Simulation summary

We ran GGA-PBEsol on Cd6S4SeTe in P3m1 and found that its volume is 27 Å³/atom.
When Pd3Ni3GeSi2 in P-6, hexagonal (+1.6% (0001) biaxial strain) is calculated with GGA-PBE, the density of states within about 0.2 eV of the Fermi level is 0.240 states/eV per atom.
When C14 HfFe2 in P63/mmc (at 10 GPa) is calculated with LDA (VWN), the magnetic moment is 0.7 μB/atom. Measurements on HfFe2 (MgCu2 type, Fd-3m) at ambient pressure find a saturation moment per atom of 0.973 μB.
When LaIrP in I41md, tetragonal (-1.5% (110) biaxial strain) is calculated with GGA-PBEsol, the calculated band gap is 0.0 eV. When unstrained LaIrP (I41md) is measured, the band gap is 0 eV (a metal, no gap).